crystal  case  functional  remark  result
c-In₂O₃  Mo substituting for In paired with N substituting for O, global-minimum configuration found for each charge state  DFT-r2SCAN  not checked against measurements  relaxation volume for q = +2, EF at the VBM -1.2 Å3; V_rel (q = +2, EF = CBM) 9.6 Å3; lower bound over defect orientations of the formation energy change per unit tensile biaxial strain in the (001) plane, charge +2, Fermi level at VBM -4 meV/%; maximum dE_f/dε over defect orientations for biaxial tensile strain in the (001) plane, q = +2, EF at the VBM 23 meV/%; dE_f/dε for uniaxial stress ∥ [110] (ε > 0 in tension, q = +2, EF = E_VBM, min. over orientations) -28 meV/%; max ∂E_form/∂ε for [110] uniaxial stress, tension positive, maximum taken over orientations, charge state q = +2, εF = VBM 26 meV/%
W(110)-(2×1) with 0.5 ML of O in threefold hollow sites  Cl atom (in Cl3Ti; bonded to Ti) of the adsorbed product of the step TiCl4 → TiCl3* + Cl*, θ = 0.88 nm⁻²  PBEsol ΔSCF on r2SCAN+rVV10 geometries  its lab check passed, but had no case like this; the product may have lower forms  Cl 2p3/2 core-level binding energy relative to EF (calibrated against one experimental peak) 198.30 eV
diffusion of the pair of substitutional Cl and a vacancy on Co sites in bulk fluorite CoSi2  -  DFT-PBEsol  not checked against measurements; a path might leave an antisite behind  migration energy 2.62 eV
reaction Al(CH3)* → Al* + CH3* on Al/Rh-terminated RhAl(110) precovered with 4.0 Cl per nm²  in-plane cell area 1.01 nm²  RPBE//rev-vdW-DF2  the barrier may be too high, as the path starts above the reactants' lowest state  activation energy from the adsorbed reactant 2.20 eV; transition-state destabilization relative to the clean surface, both energies referenced to the gas (positive = less stable) 0.45 eV
gas-phase oxygen atom transfer reaction Pt(CH₃)₂(CO)₂ + N₂O → PtO(CH₃)₂(CO)₂ + N₂  -  ωB97M-V//ωB97X-D3(BJ)  this method missed its lab check on transition metals' reaction enthalpies; a species has a lower, rearranged form  H(products) − H(reactants) at 298 K 64.8 kJ mol⁻¹; Gibbs free energy change for the reaction at 100 °C and 1 bar 62.9 kJ mol⁻¹; Gibbs free energy change for the reaction at 200 °C and 1 bar 62.2 kJ mol⁻¹; Gibbs free energy change for the reaction at 300 °C and 1 bar 61.3 kJ mol⁻¹; Gibbs free energy change for the reaction at 400 °C and 1 bar 60.3 kJ mol⁻¹
amorphous AlN  reaction Al-N + H2S → Al-SH + H-N of one molecule with one Al-N bond, at one 1.81 Å bond picked for a low transition state and for a low product, with the attacked Al bonded to 4 N, and the leaving N to 4 Al at angles of 86°, 109° and 126° to the bond  r2SCAN+rVV10  not checked against measurements; a learned potential made the glass; other bonds change too; the search is unsure in glasses with a metal  energy of the pre-reaction complex relative to the gas-phase molecule and the bare glass 1.28 eV
α-Al₂O₃(0001) (hydroxylated, bridging OH: 15.3 nm⁻²)  band of the bend of OH bonded to two Al (mixed with the bend of OH bonded to two Al and Hf; the 3rd highest in wavenumber of 3 such; one mode per cell) at the reacting site before the step O-H* + (O)2HfCl2* → (O)3HfCl* + HCl (earlier: HfCl4 binds at O-H and loses Cl as HCl, then the grafted group loses Cl as HCl to another O-H), in-plane cell area of 1.4 nm²  DFT-PBEsol  such values missed their lab check in r2SCAN+rVV10  harmonic frequency 811 cm^-1
Al(N(CH3)2)2F adsorbed on Al-terminated Ni2Al3(10-11)  -  rev-vdW-DF2  this method missed its lab check  adsorption energy, with more negative values meaning stronger binding -3.34 eV; ΔEf (vs. Al(s), CH₄(g), NH₃(g), HF(g), H₂(g)) -1.37 eV